Computed values

single-layer SnS-type Si$_2$SeTe with upper Si/Se and lower Si/Te atoms, in a form with no polar shift, on its own relaxed lattice by LDA (remark: not checked against measurements; rough, as the gap is nearly or fully closed; the gap closes away from the polar form, so it's sensitive to the k-mesh; the gap closes, so it's sensitive to the k-mesh) → relative energy E$_{rel}$ with the polar configuration as reference 49.45 meV per 4-atom cell
SnS-type monolayer SnGeS$_2$ with Ge and S in the upper half and Sn and S in the lower half, in a form with the polar displacement turned along the zigzag axis, on the polar form's lattice by r²SCAN+rVV10 (remark: not checked against measurements) → relative energy E$_{rel}$ with the polar configuration as reference 457.18 meV per 4-atom cell
an SnS-type monolayer of SiGeS2 (Si and S above, Ge and S below), in a form with the cell's two metals shifted opposite ways, on the polar form's lattice by r²SCAN+rVV10 (remark: not checked against measurements; the gap closes away from the polar form, so it's sensitive to the k-mesh) → relative energy E$_{rel}$ with the polar configuration as reference 321.44 meV per 4-atom cell
1L SnGeSSe (SnS-type, top Ge/S, bottom Sn/Se), in a form with no polar shift, on its own relaxed lattice by LDA (remark: not checked against measurements) → relative energy E$_{rel}$ with the polar configuration as reference 111.03 meV per 4-atom cell
single GeSe sheet adopting the SnS crystal structure, at +2% strain along the armchair axis with the other axis held, in a form that is relaxed from a start with the two planes slid opposite ways, and the metals close together between the chalcogens, on the polar form's lattice by r²SCAN+rVV10 (remark: not checked against measurements; the gap closes away from the polar form, so it's sensitive to the k-mesh) → relative energy E$_{rel}$ with the polar configuration as reference -52.47 meV per 4-atom cell
single SnTe sheet adopting the SnS crystal structure, at +4% strain along the zigzag axis with the other axis held, in a form that is relaxed from a start with the two planes slid opposite ways, and the metals close together between the chalcogens, on the polar form's lattice by r²SCAN+rVV10 (remark: not checked against measurements) → relative energy E$_{rel}$ with the polar configuration as reference 237.56 meV per 4-atom cell
1L-SnS (SnS-type), at +1% biaxial strain, in a form that is relaxed from a start with the two planes slid opposite ways, and the metals close together between the chalcogens, on the polar form's lattice by LDA (remark: not checked against measurements) → relative energy E$_{rel}$ with the polar configuration as reference 453.82 meV per 4-atom cell
single-layer SnS-type Sn$_2$SSe with upper Sn/S and lower Sn/Se atoms, in a form with the polar displacement turned along the zigzag axis, on the polar form's lattice by GGA-PBEsol (remark: not checked against measurements) → relative energy E$_{rel}$ with the polar configuration as reference 8.37 meV per 4-atom cell
an SnS-type monolayer of Si2STe (Si and S above, Si and Te below), in a form with the polar displacement turned along the zigzag axis, on the polar form's lattice by LDA (remark: not checked against measurements; the gap closes away from the polar form, so it's sensitive to the k-mesh; the gap closes, so it's sensitive to the k-mesh) → relative energy E$_{rel}$ with the polar configuration as reference 132.91 meV per 4-atom cell
1L PbGeSSe (SnS-type, top Ge/S, bottom Pb/Se), in a form with no polar shift, on the polar form's lattice by HSE06 on r²SCAN+rVV10 geometries (remark: not checked against measurements) → relative energy E$_{rel}$ with the polar configuration as reference 455.00 meV per 4-atom cell
1L SiGeSeTe (SnS-type, top Si/Te, bottom Ge/Se), in a form with no polar shift, on the polar form's lattice by r²SCAN+rVV10 (remark: not checked against measurements; the gap closes away from the polar form, so it's sensitive to the k-mesh) → relative energy E$_{rel}$ with the polar configuration as reference 223.53 meV per 4-atom cell
1L SnSiSeTe (SnS-type, top Si/Te, bottom Sn/Se), lowest form kept from a search in a 3×1 cell, on the polar form's lattice, space group P1 by r²SCAN+rVV10 (remark: not checked against measurements; the gap closes away from the polar form, so it's sensitive to the k-mesh; only roughly relaxed, and may have returned to the polar or another known form) → relative energy E$_{rel}$ with the polar configuration as reference 15.00 meV per 4-atom cell